First-principles data

Lu3BiO3 (space group C2/m)
functional: HSE06
calculated Eg: 0.5 eV

barium metaniobate (BaNb2O6) (space group C2/m), -2.4% uniaxial strain parallel to [001]
functional: r2SCAN
lowest optical phonon frequency at Γ (imaginary shown as negative): 79.29 cm-1

YLuF2Cl4 (space group C2)
functional: r2SCAN-L
remark: doubtful
conduction-band effective mass: 2.28 m₀

CuAsSe (space group P-3m1)
functional: HSE06
calculated Eg: 0.0 eV